Crystal	System	Method	Remark	Energy relative to the lowest-energy form with site symmetry mm2 [eV]	Average Os nearest-neighbor distance [angstrom]	Os off-center displacement [angstrom]	Magnetic moment per dopant atom [μ_B]
2H-MoS2 (P63/mmc) substitutionally doped with osmium to 7.7×10²⁰ cm⁻³ (4.17% of the molybdenum sites)	bulk layered crystal, periodic array of neutral dopants, at the undoped r2SCAN+rVV10 lattice, lowest competing form, site symmetry -6m2	r2SCAN+rVV10	not checked against measurements	0.32	2.379	0.00	1.79